Computed values

* Ta$_2$C in Pnnm: r2SCAN+D3(BJ)+SOC electronic density of states near the Fermi level (within about 0.2 eV) 0.208 states/eV per atom
* ZnBaSi$_3$ in I4mm: GGA-PBEsol electronic density of states near the Fermi level (within about 0.2 eV) 0.316 states/eV per atom, direction-averaged ω$_p$ 5.877 eV, basal-plane Drude plasma energy ħω_p 6.988 eV, mean ρ$_0$ × λ over crystal directions 13.99 10⁻¹⁶ Ω m², ab-plane ρ × λ 10.24 10⁻¹⁶ Ω m²
* yttrium molybdenum niobium silicide Y<sub>2</sub>MoNbSi<sub>2</sub> in P-4m2: r2SCAN meta-GGA (remark: doubtful: two programs disagree under PBEsol) electronic density of states near the Fermi level (within about 0.2 eV) 0.419 states/eV per atom
* InCdLaSr in F$\bar{4}$3m: r2SCAN-L electronic density of states near the Fermi level (within about 0.2 eV) 0.625 states/eV per atom, mean magnitude of the group velocity on the Fermi surface 3.731 10⁵ m/s
* Ga$_2$ZnCoLa in I$\bar{4}$m2: HSE06 hybrid DFT electronic density of states near the Fermi level (within about 0.2 eV) 0.364 states/eV per atom, spin polarization near the Fermi level -5.54 %, G$_H$ 56.61 GPa, polycrystalline Young's modulus (Hill) 137.3 GPa, single-crystal elastic constant C11 160.7 GPa, single-crystal elastic constant C12 26.57 GPa
* PtPd$_5$ in P4/mmm, same cell size and shape as Pd$_5$Ni: r2SCAN meta-GGA electronic density of states near the Fermi level (within about 0.2 eV) 1.905 states/eV per atom
* IrIn6 in P4/mmm: WC (remark: doubtful) electronic density of states near the Fermi level (within about 0.2 eV) 0.499 states/eV per atom
* Ni3In in Pm-3m: AM05 electronic density of states near the Fermi level (within about 0.2 eV) 1.076 states/eV per atom, mean magnitude of the group velocity on the Fermi surface 2.245 10⁵ m/s, spin polarization near the Fermi level -47.26 %, largest single-site spin moment (m$_{max}$) 0.250 Bohr magnetons
* L12 Ni3Ge in Pm-3m, -3% biaxial strain in the (111) plane: GGA-PBEsol (remark: doubtful: the average over energy may be far from the value at the Fermi level itself, and can even change the other way) electronic density of states near the Fermi level (within about 0.2 eV) 0.550 states/eV per atom
* AlCoTi in I4mm, under uniaxial strain of -1.5% in the [001] direction: HSE06 hybrid DFT electronic density of states near the Fermi level (within about 0.2 eV) 0.566 states/eV per atom, mean magnitude of the group velocity on the Fermi surface 3.032 10⁵ m/s, ΔE vs. the undeformed cell 1.573 meV/atom, uniaxial stress (+ tensile, − compressive) -2.349 GPa
* Cu3RhAl4 in Cmmm: GGA-PBEsol electronic density of states near the Fermi level (within about 0.2 eV) 0.208 states/eV per atom, G$_H$ 59.96 GPa, polycrystalline Young's modulus (Hill) 159.2 GPa, Poisson's ratio (Voigt–Reuss–Hill average) 0.327, longitudinal acoustic velocity (polycrystalline average) 6.019 km/s, S-wave velocity of the polycrystalline material 3.050 km/s
* ZrMo2SiC4 in P3m1, -0.5% biaxial strain in the (10-10) plane: r2SCAN meta-GGA electronic density of states near the Fermi level (within about 0.2 eV) 0.322 states/eV per atom, ΔE vs. the undeformed cell 0.604 meV/atom, mean biaxial stress (tension positive) -1.465 GPa
* NiZr$_2$Ge in P2$_1$/m: GGA-PBEsol electronic density of states near the Fermi level (within about 0.2 eV) 0.962 states/eV per atom, G$_H$ 61.47 GPa, polycrystalline Young's modulus (Hill) 161.4 GPa, Poisson's ratio (Voigt–Reuss–Hill average) 0.313, longitudinal acoustic velocity (polycrystalline average) 5.500 km/s, S-wave velocity of the polycrystalline material 2.869 km/s
* AuBa$_2$ in Fm$\bar{3}$m: r2SCAN meta-GGA electronic density of states near the Fermi level (within about 0.2 eV) 1.232 states/eV per atom, mean magnitude of the group velocity on the Fermi surface 3.807 10⁵ m/s, direction-averaged ω$_p$ 3.796 eV, mean ρ$_0$ × λ over crystal directions 15.64 10⁻¹⁶ Ω m²
* InAlCd$_4$Sr$_2$Si$_2$ in C2, at 0.5 GPa: OFR2 electronic density of states near the Fermi level (within about 0.2 eV) 0.223 states/eV per atom
* anti-NiAs-type NbN, +1% equibiaxial strain in (11$\bar{2}$0), other strain components zero: r2SCAN meta-GGA electronic density of states near the Fermi level (within about 0.2 eV) 0.187 states/eV per atom, mean magnitude of the group velocity on the Fermi surface 4.276 10⁵ m/s, ΔE vs. the undeformed cell 5.245 meV/atom, mean biaxial stress (tension positive) 7.648 GPa
* Fe3Ni3Sb2As in P-6: HSE06 hybrid DFT (remark: not the ground state) electronic density of states near the Fermi level (within about 0.2 eV) 0.283 states/eV per atom, spin polarization near the Fermi level 3.32 %, largest single-site spin moment (m$_{max}$) 3.183 Bohr magnetons
* TaVCSe$_2$ in P3m1, biaxial ε$_∥$ = -0.75%, (11$\bar{2}$0) plane: r2SCAN+SOC electronic density of states near the Fermi level (within about 0.2 eV) 0.216 states/eV per atom
* Ti2S2SeTe in P3m1: DFT-LDA electronic density of states near the Fermi level (within about 0.2 eV) 0.404 states/eV per atom
* CuAgZn in P3m1: r2SCAN+D3(BJ) electronic density of states near the Fermi level (within about 0.2 eV) 0.249 states/eV per atom, mean magnitude of the group velocity on the Fermi surface 11.71 10⁵ m/s, direction-averaged ω$_p$ 8.860 eV, basal-plane Drude plasma energy ħω_p 8.608 eV, ħω_p,c 9.342 eV, mean ρ$_0$ × λ over crystal directions 8.254 10⁻¹⁶ Ω m²
* AlIr$_2$ZrY in I$\bar{4}$m2: mBEEF electronic density of states near the Fermi level (within about 0.2 eV) 0.720 states/eV per atom
* VMoS$_2$Se$_2$ in P3m1, at 2 GPa: DFT-LDA electronic density of states near the Fermi level (within about 0.2 eV) 0.465 states/eV per atom, spin polarization near the Fermi level -16.25 %, largest single-site spin moment (m$_{max}$) 0.428 Bohr magnetons
* Sn$_3$C$_2$Ge in Imm2: r2SCAN meta-GGA electronic density of states near the Fermi level (within about 0.2 eV) 0.045 states/eV per atom
* CeC2 in I4/mmm: PBEsol+SOC electronic density of states near the Fermi level (within about 0.2 eV) 1.529 states/eV per atom
* TiHf$_2$CN$_2$ in Imm2: rMS-RPBEl electronic density of states near the Fermi level (within about 0.2 eV) 0.301 states/eV per atom
* Mg3Sc4Ru in P4/mmm: GGA-PBEsol electronic density of states near the Fermi level (within about 0.2 eV) 0.830 states/eV per atom, G$_H$ 33.96 GPa, polycrystalline Young's modulus (Hill) 85.99 GPa, single-crystal elastic constant C11 134.3 GPa, single-crystal elastic constant C12 25.58 GPa, single-crystal elastic constant C13 48.45 GPa
* Al$_2$Y$_6$O in Fm$\bar{3}$m: MS-B86bl electronic density of states near the Fermi level (within about 0.2 eV) 0.851 states/eV per atom
* InGa2BAs4 in R3m, -2.4% biaxial strain in the (0001) plane: v2-sregTM electronic density of states near the Fermi level (within about 0.2 eV) 0.029 states/eV per atom
* TiCu4Al in Cmmm: HSEsol electronic density of states near the Fermi level (within about 0.2 eV) 0.223 states/eV per atom, G$_H$ 59.86 GPa, polycrystalline Young's modulus (Hill) 158.9 GPa, Poisson's ratio (Voigt–Reuss–Hill average) 0.327, longitudinal acoustic velocity (polycrystalline average) 5.656 km/s, S-wave velocity of the polycrystalline material 2.866 km/s
* hafnium niobium oxide HfNbO4 in #119, at 16 GPa: AM05 electronic density of states near the Fermi level (within about 0.2 eV) 0.537 states/eV per atom
* InCu$_2$Sn$_3$ in P$\bar{6}$m2, same cell size and shape as Ag$_3$Cu$_2$In: mBEEF electronic density of states near the Fermi level (within about 0.2 eV) 0.360 states/eV per atom
* Au$_2$SrP in I$\bar{4}$m2: GGA-PBEsol electronic density of states near the Fermi level (within about 0.2 eV) 0.476 states/eV per atom, mean magnitude of the group velocity on the Fermi surface 4.062 10⁵ m/s, G$_H$ 19.33 GPa, polycrystalline Young's modulus (Hill) 53.81 GPa, single-crystal elastic constant C11 169.0 GPa, single-crystal elastic constant C12 37.83 GPa